We ran HSE06 on migration of the gold interstitial in bulk 2H-MoS2 (+1 charge state) (remark: r2SCAN's barrier changed by -0.11 eV from the smaller supercell to the larger, so it may not be converged in the cell's size) and found that its migration barrier (within the (0 0 1) plane) is 0.25 eV.
We ran RPA+ on r2SCAN's orbitals on Mn migration by the interstitial mechanism in Ga2O3 (β-phase, charge +3, unpaired electrons: 4) (remark: this method missed its lab check) and found that its migration barrier (along [0 1 0]) is 0.60 eV.
We ran r²SCAN on migration of the bromine interstitial in rock-salt MgO (-1 charge state) and found that its migration barrier (in all three dimensions) is 1.92 eV.
We ran CCSD(T) embedded in RPA+ on migration of the arsenic interstitial in monoclinic O2Zr (-1 charge state) (remark: this method missed its lab check) and found that its migration barrier (within the (1 0 0) plane) is 1.95 eV.